* bare Cu(111) surface, surface Cu atom (bonded to 9 Cu, and to S of the adsorbate; 0.1 Å above the adsorbate-free surface's top heavy atom) beside intact adsorbed MeSH, surface coverage 1.14 nm⁻²: RPBE ΔSCF on r²SCAN+rVV10 geometries (remark: its lab check passed, but had no case like this) Cu 2p3/2 binding energy (referenced to the Fermi level, calibrated to one measured line) 932.81 eV, copper 2p3/2 core-electron binding energy shift (ΔCEBE) from the same level in the substrate 0.00 eV
* SiF/Mo(111), lateral cell area: 1.2 nm²: rev-vdW-DF2 work function for an areal density of 12.5 adsorbates per nm² 6.66 eV, Bader net charge per adsorbed species (mean) at 12.5/nm² -0.17 e
* the transition state of the gas-phase silylation TaCl5 + SiH4 → Ta(SiH3)Cl4 + HCl, singlet path: ωB97X-D3(BJ) breaking Ta–Cl bond length 2.81 Å, Mayer bond order of the scissile tantalum–chlorine bond 0.39, breaking H–Si bond length 2.06 Å, Mayer bond order of the scissile hydrogen–silicon bond 0.11, r_Ta–Si (forming bond) 2.68 Å, Mayer bond order of the forming Ta-Si bond 0.86
* amorphous In-Ga-Zn oxide (In:Ga:Zn = 3:1:2), O atom (bonded to 3 In and 1 Ga at 1.88 to 2.42 Å), defect-free, quenched sample 6: HSE06 on r²SCAN geometries (remark: such values missed their lab check; a learned potential made the glass) NQCC C_Q for ¹⁷O 2.89 MHz
* initially clean α-Al2O3(0001) surface with 0.7 O atoms per nm² each replaced by 2 Br, A = 1.37 nm² per surface cell: rev-vdW-DF2//r²SCAN+rVV10 vacuum potential energy step change from the unmodified surface, relative to the deep-slab potential 1.21 eV
* amorphous InGaZnO4, Zn atom (neighbours O at 1.91, 1.93, 1.96 and 2.03 Å; nearest metal Ga at 2.92 Å), defect-free, quenched sample 3: HSE06 ΔSCF on r²SCAN geometries (remark: not checked against measurements; a learned potential made the glass) ΔE_B(Zn 2p) with respect to the pristine-film Zn average -0.42 eV
* α-cristobalite SiO2(101) with 4.9 single silanols per nm², reaction Hf-O-H* + InMe3 → Hf-O-InMe2* + CH4 (next cycle's ligand exchange; following O-H* + HfCl4 → O-HfCl3* + HCl and then O-HfCl3* + H2O → O-HfCl2(OH)* + HCl and then O-HfCl2(OH)* + H2O → O-HfCl(OH)2* + HCl and then O-HfCl(OH)2* + H2O → O-Hf(OH)3* + HCl; the grafted Hf is bonded to one O and one OH of the surface), 1.63 nm² cell: RPBE//r²SCAN+rVV10 (remark: r2SCAN+rVV10 missed its lab check on barriers) energy barrier measured from the adsorbed state 0.62 eV, TS energy vs. separated reactants 0.77 eV, reverse barrier from the adsorbed products 1.42 eV, overall energy barrier including desorption (largest rise from any state to a later one) 0.77 eV
* isolated Mg⁰–Cr⁰ atom pair, lowest-energy electronic state found: scalar-relativistic r²SCAN excitation energy from the lowest to the next electron configuration found at 0.15 Å 0.10 eV, excitation energy from the lowest to the next electron configuration found at 0.2 Å 0.58 eV, excitation energy from the lowest to the next electron configuration found at 0.3 Å 0.68 eV, excitation energy from the lowest to the next electron configuration found at 0.9 Å 0.01 eV, excitation energy from the lowest to the next electron configuration found at 1 Å 0.23 eV, excitation energy from the lowest to the next electron configuration found at 1.1 Å 0.03 eV
* indium zinc oxide (amorphous, 1 In per 5 Zn), O atom (bonded to 4 Zn at 1.92 to 2.10 Å), no defects, quench #2: HSE06 on r²SCAN geometries (remark: such values missed their lab check; a learned potential made the glass) NQCC C_Q for ¹⁷O 0.80 MHz
* H_Se in free-standing monolayer 1T-SnSe2: r²SCAN+rVV10 ground-state charge for electron chemical potential at midgap 1 e
* aqueous oxidation of the Si-Si bond of SiH2(OH)-Si(SiH3)2GeH3 (a cluster model of SiGe) by peracetic acid, 1 M etchant, +3 explicit H2O, multi-step oxidation: r²SCAN-D4/SMD//B3LYP-D4 (remark: this method missed its lab check) Gibbs free energy of activation ΔG‡ at 25 °C for the greatest climb from the reactants or any previously reached minimum 73.5 kJ mol⁻¹, log10 of the reaction rate per bond in 1/s from the Eyring equation at 25 °C with 1 M etchant -0.1
* amorphous Ta2O5 surface with an OH density of 4.7 nm⁻², bis(ethylcyclopentadienyl)ruthenium adsorbed on a full inhibitor layer of butanethiol (bound by BuSH + OH* → C4H9S* + H2O; 3.1 per nm²), slab cell with a surface area of 1.27 nm²: transition-state theory on optB88-vdW//r²SCAN+rVV10 (remark: not checked against measurements; one patch of a glass that a learned potential made; the slab has a lower form; with estimated vibrations) molecular desorption activation energy from the local Arrhenius slope at 250 °C 0.96 eV, log10 of the first-order rate constant for molecular desorption in s⁻¹ at 150 °C 6.8, log10 of the first-order rate constant for molecular desorption in s⁻¹ at 250 °C 9.0, log10 of the first-order rate constant for molecular desorption in s⁻¹ at 350 °C 10.5
* gas-phase dissociative electron attachment e⁻ + WCpH2 → WCpH⁻ + H: B2GP-PLYP-D3(BJ)//ωB97X-D3(BJ) (remark: not checked against measurements; a ground state's spin is unsure) 0 K thermochemical limit for the reaction 1.94 eV
* hexagonal La2O3, O self-interstitial (O_i), charge -1, spin 1/2, about C2h symmetry, nucleus: La with 8 O at 2.35 to 2.85 Å, 2.65 Å from the atom with the most spin, mean of 4 alike: PBEsol on HSE06 geometries (remark: this charge is never the stable one) net spin within the atom's Voronoi cell -0.004 electrons
* interfacial P in the Mo(110)/Si3N4(0001) coincidence interface (beta polymorph of Si3N4), 1 solute per 1.05 nm², 15:2 surface unit cell match, twist angle 19.5°, Si3N4 strain 3.6% and 1.5%: DFT (PBEsol) (remark: the same calculation in r2SCAN missed its lab check; an idealized interface, with no sites tried inside the Si3N4; the fracture surfaces are metastable) Rice-Wang ΔW_sep per solute, solute retained on the cleaved Mo surface (< 0 embrittling) -0.87 eV
* gaseous V(NMe2), name: (dimethylamido)vanadium: CCSD(T)//ωB97X-D3(BJ) (remark: not checked against measurements) vertical ionization potential 6.27 eV, adiabatic ionisation energy 6.12 eV, EA_vert 0.69 eV, EA_ad 0.74 eV, anion vertical electron detachment energy (VEDE) 0.76 eV
* amorphous silicon oxycarbide with 9% C and no H (modelled as Si42C10O64), reaction Si-O + H2 → Si-H + H-O of one molecule with one Si-O bond, lowest found in a search over such bonds: r²SCAN on r²SCAN+rVV10 geometries (remark: barely checked against measurements; the glass is a bond-switching model; probably about 0.2 eV too low, to judge by coupled cluster on molecules) saddle-point energy (isolated molecule + pristine glass taken as zero) 1.54 eV
* amorphous HfO2 with 6.7 OH per nm², reaction O-H* + HfCp2Cl2 → O-Hf(C5H5)2Cl* + HCl (HfCp2Cl2 = dichlorobis(cyclopentadienyl)hafnium) at a full inhibitor layer of acetylacetone (enol) (bound by Hacac + OH* → C5H7O2* + H2O; 3.3 per nm²), less one molecule per cell,, 1.19 nm² cell, gas at 10 Pa: transition-state theory on optB88-vdW//r²SCAN+rVV10 (remark: not checked against measurements; a higher saddle may lie on the way; a spectator ligand has slipped on or left its metal; from a constrained structure, not a true saddle; one patch of a glass that a learned potential made; the true top may be higher; with estimated vibrations) log10(net TOF / s⁻¹) at 150 °C, without competing reactions -27.6, log10(net TOF / s⁻¹) at 250 °C, without competing reactions -22.4, log10(net TOF / s⁻¹) at 350 °C, without competing reactions -18.8
* Ba-doped SrTiO3 perovskite (3 Ba replacing Sr per 4 f.u.), lowest arrangement found, (001) film at +2% biaxial strain, space group Pmm2: DFT (PBEsol) (remark: not checked against measurements; for one orientation of the dopants) energy of the strained cell relative to the stress-free cell 19.9 meV per formula unit, average in-plane stress σ_avg (> 0 for tension) 2.8 GPa
* gas-phase dissociative electron attachment e⁻ + HfCl3(acac) → HfCl2(acac) + Cl⁻, acac: acetylacetonato: r²SCAN-D4//ωB97X-D3(BJ) (remark: not checked against measurements) 0 K thermochemical limit for the reaction 0.64 eV
* interstitial O2 molecule in a-InZnO with In:Zn = 1:1, site: beside a void, form at q = 0: triplet O2, metal bonds: none on either O, E_C − E_F = 0 eV, reference: O2(g): DD-PBE0 (remark: a learned potential made the glass; not checked against measurements, and a related check on crystals missed; without dispersion; one site in one model) formation energy at charge 0 0.98 eV, formation energy at charge -1 0.73 eV, formation energy at charge -2 0.26 eV
* 4H-CSi in P63mc, C–Sc defect pair (C_i–Sc_Si), 4H polytype, charge -2, Cs symmetry, local vibrational mode: the highest of 3, mainly a stretch of C-C: HSE06 at r²SCAN's lattice harmonic wavenumber ν̃ 1513 cm-1
* gas-phase dissociation of the weakly bound complex CF3CH2OH⁻ into OCH2CF3 and H⁻, parent molecule: 2,2,2-trifluoroethanol: ωB97M-V//ωB97X-D3(BJ) (remark: not checked against measurements; the ion is at best metastable) dissociation energy at 0 K 3.38 eV
* gaseous AlHBr, name: bromohydridoaluminium: binary-encounter-Bethe (BEB) theory on Hartree-Fock orbitals with an ωB97M-V threshold (remark: not checked against measurements) total electron-impact ionization cross section at the peak 8.03 Å², incident electron energy at maximum ionization cross section 54 eV